Crystal	Space group	System	Method	Remark	Result
orthorhombic boron nitride (BN)	Fmm2	+2.4% [100] uniaxial strain, lateral dimensions fixed	HSE	doubtful: it includes the strain energy of another functional's geometry	ΔE vs. the undeformed cell 22.24 meV per atom
ordered SnS1.25Se0.75	-	2D sheet, +0.5% in-plane uniaxial strain perpendicular to the shortest lattice vector	LDA	-	ΔE vs. the undeformed cell 0.140 meV per atom; in-plane uniaxial stress (+ tensile, − compressive) 0.344 N/m
BAs	P63/mmc	-1.5% biaxial strain in the (0001) plane	rev-vdW-DF2	-	ΔE vs. the undeformed cell 11.79 meV per atom; average in-plane stress (tensile positive) -7.138 GPa
orthorhombic TiPdSi2	Pmn21	-1.5% (001) biaxial strain	PET-OMat-S (machine-learned potential)	-	ΔE vs. the undeformed cell 5.150 meV per atom; average in-plane stress (tensile positive) -3.875 GPa
rhombohedral Rb4PtPdF12	R-3m	-2.4% (0001) biaxial strain	rev-vdW-DF2	-	ΔE vs. the undeformed cell 2.888 meV per atom; average in-plane stress (tensile positive) -1.114 GPa
trigonal W2MoN3	P3m1	+2% (0001) biaxial strain	PET-MAD-S 1.6 (machine-learned potential)	-	ΔE vs. the undeformed cell 8.596 meV per atom; average in-plane stress (tensile positive) 6.288 GPa
monoclinic TiSiN2O	P21	+3% (001) biaxial strain	r²SCAN	-	ΔE vs. the undeformed cell 14.20 meV per atom; average in-plane stress (tensile positive) 5.657 GPa
Zn2SSe	R3m	+1.2% uniaxial strain along [0001]	GGA-PBE	-	ΔE vs. the undeformed cell 0.936 meV per atom; uniaxial stress (tension positive) 1.125 GPa